{"compound": "I41/amd TiO₂ (anatase) as a freestanding (112) slab 6 cation layers thick", "system": "under +2% biaxial strain, clean surfaces", "method": "LDA on r2SCAN+rVV10 geometries", "remark": "not checked against measurements", "E_surf (mean of both faces, relative to the equally strained crystal) [J m-2]": 1.0, "magnitude of the vacuum potential step across the slab [eV]": 0.00}
{"compound": "m-HfO₂ (110) slab in vacuum (P21/c, 8 cation layers)", "system": "relaxed in-plane lattice parameters, as-cut surface areas, clean surfaces", "method": "one-shot HSE06 on r2SCAN+rVV10 orbitals and geometries", "remark": "not checked against measurements", "E_surf (mean of both faces) [J m-2]": 1.5, "relative energy with the bulk monoclinic (P21/c) phase set to zero [meV per cation]": 436.8}
{"compound": "a free-standing (111) film of 2 cation layers cut from non-polar orthorhombic (Pbcn) ZrO2", "system": "indexed on a 5.0 × 5.6 × 5.2 Å cell, bare", "method": "one-shot HSE06 on r2SCAN+rVV10 orbitals and geometries", "remark": "not checked against measurements; the Pbcn crystal isn't quite a minimum; it may have no barrier to the lower form; only metastable", "E_surf (mean of both faces) [J m-2]": 1.2, "relative energy with the bulk monoclinic (P21/c) phase set to zero [meV per cation]": 1004.8}
{"compound": "unsupported (010) nanosheet comprising 2 cationic layers of orthorhombic Pca21-Hf₀.₅Zr₀.₅O₂", "system": "[001] polar axis, Hf and Zr on alternating atomic planes, H₂O adsorbed on both surfaces at 2 per 27 Å² each", "method": "r2SCAN+rVV10", "remark": "this method missed its lab check", "E_surf (mean of both faces, relative to the crystal and free H2O at 0 K) [J m-2]": -0.1}
{"compound": "a free-standing (001) film of 5 cation layers cut from rutile (P42/mnm) SnO2", "system": "bare", "method": "PBEsol on r2SCAN+rVV10 geometries", "remark": "not checked against measurements", "E_surf (mean of both faces) [J m-2]": 2.1, "relative energy E_rel (bulk P42/mnm rutile = 0) [meV per cation]": 1155.4, "magnitude of the vacuum potential step across the slab [eV]": 0.00}
{"compound": "free-standing (100) film of 8 cation layers cut from body-centred tetragonal (P42/mnm) ZnO", "system": "indices in the a, b, c = 5.5, 5.5, 3.3 Å setting, adsorbate-free", "method": "LDA on r2SCAN+rVV10 geometries", "remark": "not checked against measurements", "E_surf (mean of both faces) [J m-2]": 0.8, "energy above the bulk wurtzite phase (P63mc) [meV per cation]": 181.7, "energy of the crystal that it was cut from relative to the bulk wurtzite (P63mc) phase [meV per cation]": 73.0, "magnitude of the vacuum potential step across the slab [eV]": 0.01}
{"compound": "a free-standing (100) film of 6 cation layers cut from β (C2/m) Ga2O3", "system": "indexed on a 12.2 × 3.0 × 5.8 Å cell, 2×1 cell, with 2 HCl taken up on each face per 35 Å² cell", "method": "LDA on r2SCAN+rVV10 geometries", "remark": "not checked against measurements", "E_surf (mean of both faces, relative to the crystal and free HCl at 0 K) [J m-2]": -0.3, "energy relative to the bulk β (C2/m) phase and free HCl at 0 K [meV per cation]": -47.2, "[E(slab + n HCl) − E(bare slab) − n E(HCl)]/n [eV]": -1.137}
{"compound": "Al", "space_group": "Fm-3m", "system": "(701) surface, unreconstructed, vicinal to (100)", "method": "RPBE on rescaled PBEsol geometries", "remark": "not checked against measurements", "E_surf [J m-2]": 0.9, "measured": "Al (Fm-3m): mean surface energy = 1.08 J/m² (at the melting point)"}
{"compound": "isolated slab of 7 cation layers cleaved from bulk rutile GeO₂ (P42/mnm) along the (101) plane", "system": "pristine surface", "method": "PBEsol on r2SCAN+rVV10 geometries", "remark": "not checked against measurements", "E_surf (mean of both faces) [J m-2]": 1.6, "relative energy E_rel (bulk P42/mnm rutile = 0) [meV per cation]": 332.1, "magnitude of the vacuum potential step across the slab [eV]": 0.00}
{"compound": "rhodium metal (Rh)", "space_group": "Fm3̄m", "system": "(401) surface plane, unreconstructed (100) vicinal", "method": "LDA on rescaled PBEsol geometries", "remark": "not checked against measurements", "E_surf [J m-2]": 3.2}
{"compound": "substrate-free film of 8 cation planes cut parallel to (100) from a halite-type MgO crystal (Fm-3m)", "system": "2×2 cell, with 1 × (O replaced by 2 F) on each face per 35 Å² cell", "method": "r2SCAN+rVV10", "remark": "not checked against measurements", "E_surf (mean of both faces, relative to the crystal and free HF and H2O at 0 K) [J m-2]": 0.7, "energy relative to the bulk rock salt (Fm-3m) phase and free HF and H2O at 0 K [meV per cation]": 90.4, "E(products) − E(reactants) per O replaced by 2 F when the clean slab reacts with HF and liberates H₂O [eV]": -1.363, "magnitude of the vacuum potential step across the slab [eV]": 0.00, "ionisation potential shift relative to the clean slab (measured from the bulk valence band maximum, averaged over the two faces) [eV]": 1.57}